Simulation summary

When the reaction [C7H8N]* + MoO2Cl2 → Cl* + [C7H8N]MoO2Cl at a full inhibitor layer of p-toluidine (bound by toluidine → C7H8N* + ½ H2; 5.6 per nm²) on clean TiN (100) facet (A = 1.78 nm², P = 10 Pa) is calculated with transition-state theory on rev-vdW-DF2//r2SCAN+rVV10 (remark: not checked against measurements; from a constrained structure, not a true saddle; other bonds change too; the final products' energy is unknown; the top may be a constrained point on the way into the layer; with estimated vibrations), the lg(r_net / s⁻¹) per site, competing pathways excluded, T = 250 °C is -49.0, the lg(r_net / s⁻¹) per site, competing pathways excluded, T = 400 °C is -38.5 and the lg(r_net / s⁻¹) per site, competing pathways excluded, T = 550 °C is -31.8.

When the reaction Ru(dmpd)2 → C14H21Ru* + H* (by C-H scission; Ru(dmpd)2 = bis(2,4-dimethylpentadienyl)ruthenium) on clean (111) facet of Cu (A = 1.48 nm², P = 10 Pa) is calculated with transition-state theory on optB88-vdW//r2SCAN+rVV10 (remark: r2SCAN+rVV10 missed its lab check on sticking probabilities; assumes that the H is carried off), the lg(r_net / s⁻¹) per site, competing pathways excluded, T = 150 °C is -3.7, the lg(r_net / s⁻¹) per site, competing pathways excluded, T = 250 °C is -3.1, the lg(r_net / s⁻¹) per site, competing pathways excluded, T = 350 °C is -2.7 and the lg(r_net / s⁻¹) per site, competing pathways excluded, T = 450 °C is -2.4.

We ran transition-state theory on HSE06-D3(BJ)//r2SCAN+rVV10 on the reaction GaCl3 → GaCl2* + Cl* at a full inhibitor layer of aniline (bound by aniline + OH* → C6H6N* + H2O; 4.2 per nm²) on amorphous HfO2 surface bearing 6.7 OH groups per nm² (A = 1.19 nm², P = 10 Pa) (remark: not checked against measurements; from a constrained structure, not a true saddle; one patch of a glass that a learned potential made; the constraint may raise the top; the product can fall back, so it assumes a further step that takes 1 s; with estimated vibrations) and found that its lg(r_net / s⁻¹) per site, competing pathways excluded, T = 150 °C is -10.9, its lg(r_net / s⁻¹) per site, competing pathways excluded, T = 250 °C is -11.4 and its lg(r_net / s⁻¹) per site, competing pathways excluded, T = 350 °C is -11.7.

When the reaction O-H* + GaCl3 → O-GaCl2* + HCl at a full inhibitor layer of (dimethylamino)trimethylsilane (bound by SiMe3(NMe2) + H* → SiC3H9* + C2H7N; 2.8 per nm²) on amorphous SiO2 surface bearing 4.1 OH groups per nm² (A = 1.45 nm², P = 10 Pa) is calculated with transition-state theory on r2SCAN+rVV10 (remark: not checked against measurements; includes a rearrangement of the surface; one patch of a glass that a learned potential made; the slab has a lower form; with estimated vibrations), the lg(r_net / s⁻¹) per site, competing pathways excluded, T = 150 °C is -1.7, the lg(r_net / s⁻¹) per site, competing pathways excluded, T = 250 °C is -1.6 and the lg(r_net / s⁻¹) per site, competing pathways excluded, T = 350 °C is -1.5.

We ran transition-state theory on rev-vdW-DF2//r2SCAN+rVV10 on the reaction C8H18O3P* + H2 → OctPO3H2 + H* at a full inhibitor layer of octylphosphonic acid (bound by OctPO3H2 → PC8H18O3* + ½ H2; 5.4 per nm²) on bare W(110) (1.48 nm² cell, gas at 10 Pa) (remark: r2SCAN+rVV10 missed its lab check on layers' densities and losses; the loss may only thin the layer) and found that its lg(r_net / s⁻¹) per site, competing pathways excluded, T = 150 °C is -17.6, its lg(r_net / s⁻¹) per site, competing pathways excluded, T = 250 °C is -11.6, its lg(r_net / s⁻¹) per site, competing pathways excluded, T = 350 °C is -7.6 and its lg(r_net / s⁻¹) per site, competing pathways excluded, T = 450 °C is -4.9.

When the reaction [C6H15O3Si]* + HfCp2Me2 → Me* + [C6H15O3Si]Hf(C5H5)2Me* (HfCp2Me2 = bis(cyclopentadienyl)dimethylhafnium) at a full inhibitor layer of trimethoxy(propyl)silane (bound by Si(nPr)(OMe)3 → SiC6H15O3* + ½ H2; 1.9 per nm²), less one molecule per cell, on clean (0001) facet of Ru (A = 1.57 nm², P = 10 Pa) is calculated with transition-state theory on optB88-vdW//r2SCAN+rVV10 (remark: not checked against measurements; from a constrained structure, not a true saddle; the product can fall back, so it assumes a further step that takes 1 s; with estimated vibrations), the lg(r_net / s⁻¹) per site, competing pathways excluded, T = 150 °C is -10.2, the lg(r_net / s⁻¹) per site, competing pathways excluded, T = 250 °C is -9.0 and the lg(r_net / s⁻¹) per site, competing pathways excluded, T = 350 °C is -9.8.